Simulation summary

formula, space group, case, theory, remark, energy of substitution [eV]
Sb2Se3, -, "Te_Se (site 1 of 2) in a sheet, 1 out of 18", r2SCAN, doubtful: it includes the strain energy of another functional's geometry, 0.38
Z-phase CrNNb, -, "Cu_Cr, 1 out of 8", r2SCAN, -, 1.46
SrRuCoAs2, I-4m2, "Ba substituting for Sr, 1 in 5", AM05, doubtful: it includes the strain energy of another functional's geometry, -0.04
δ-Al3Pd2, No. 164, "Ag_Pd, 1 out of 18", PBEsol, -, 1.72
HgZn3S4, P-43m, "In substituting for Hg, 1 in 4", SG4, -, 0.34
FeIr3, No. 221, "Au_Fe, 1 out of 8", HSE06, doubtful: it includes the strain energy of another functional's geometry, 1.96
La2YPt4Ga3, C222, "Pb substituting for Ga (8-fold site), 1 in 9", PBEsol, -, 0.39
Al3AsSb2, No. 6, "Mg_Al (site 4 of 6), 1 out of 12", PBEsol, -, 0.27
Ga2Sn3Sr3, No. 11, "In_Sn (9-fold site), 1 out of 12", HSE06, -, 0.30
Al9MoTiW, No. 42, "Si_Al (next to 8 Al, 1 Mo, 1 Ti and 2 W), 1 out of 27", r2SCAN, -, 0.69
C3TiZr2, No. 139, "vanadium atom occupying a Ti lattice site, 1 out of 5", PBEsol, -, 1.21
Mg5Si3, No. 140, "Pb_Mg (5-fold site), 1 out of 40", SevenNet-0 (machine-learned potential), -, 0.53
Br3NbTe, No. 13, "As_Te, 1 out of 8", HSE06+D3(BJ), -, 0.86
As2Bi3La6Sb, No. 2, "Te_Bi (site 2 of 2), 1 out of 9", HSE06, doubtful: it includes the strain energy of another functional's geometry, -1.68
HfZn3Zr4, No. 123, "Ta_Zr (next to 4 Hf, 4 Zn and 4 Zr), 1 out of 16", r²SCAN+SOC, doubtful: it includes the strain energy of another functional's geometry, 0.71
Al5Co2, No. 194, "In_Al (next to 10 Al and 3 Co), 1 out of 20", PBEsol, -, 0.90
HfTiAl2, P4/mmm, "Na substituting for Hf, 1 in 8", LDA, doubtful: it includes the strain energy of another functional's geometry, 2.01
ordered W0.25Mo0.75S0.5Se1.5, No. 6, "Ta_Mo (site 2 of 3), 1 out of 6", PBEsol, doubtful: it includes the strain energy of another functional's geometry, -0.39
Zr5Sn3Si, P63/mcm, "As substituting for Sn, 1 in 12", PBEsol, -, -0.77
Cu3Nb2O8, No. 2, "Be_Cu (site 1 of 2), 1 out of 6", SevenNet-l3i5 (machine-learned potential), not the ground state, -3.35
Nb3S4, No. 176, "Rh_Nb, 1 out of 12", WC, doubtful: it includes the strain energy of another functional's geometry, 2.39
F2N2Zn, No. 12, "C_N, 1 out of 14", PET-OMat-S+D3(BJ) (machine-learned potential), -, 3.30
N6TiVW4, No. 6, "C_N (site 4 of 6), 1 out of 12", PBEsol, -, 0.53
beta-GaS, -, "I_S, 1 out of 16", r²SCAN+D3(BJ), -, 2.17
SrMg4Ge3, P4/mmm, "K substituting for Sr, 1 in 4", r2SCAN, -, 1.19
D019 InNi3, -, "Au_In, 1 out of 6", r2SCAN, doubtful, 0.87
As8Se3, No. 166, "Br_Se (6-fold site), 1 out of 12", r²SCAN+D3(BJ), doubtful: this method may have relaxed the cell to another structure than the given one, 0.03
AgIn5Te8, No. 111, "Cl_Te (next to 3 In), 1 out of 16", SCAN+rVV10, doubtful: it includes the strain energy of another functional's geometry, -0.21
Ni2P3Zr2, No. 2, "Al_Ni (site 1 of 2), 1 out of 8", PBEsol, -, 1.03
CdHg2Te3, No. 6, "Au_Cd (site 1 of 2), 1 out of 4", optB88-vdW, doubtful: it includes the strain energy of another functional's geometry, 1.16
wolframite-type InO4V, -, "Cu_In, 1 out of 4", rMS-RPBEl, doubtful: it includes the strain energy of another functional's geometry, 3.64
K2O3Ti, No. 63, "Hf_Ti, 1 out of 6", PBEsol, doubtful: two programs disagree under PBEsol, -0.18